DFT results

FrCs2I3Cl6 (space group C2/m) was studied in HSE06, where its mixing energy relative to FrICl2 and CsICl2 in the R-3m structure equals 0.115 meV per atom.